Calculated properties

hybrid DFT (HSE06) gives 4H-zinc selenide a calculated band gap of 2.44 eV. In the lab, ZnSe (F-43m) shows a band gap of 2.8 eV (0 K).
hybrid DFT (HSE06) gives LiTlGa2Cl8 [R-3] a calculated band gap of 6.21 eV.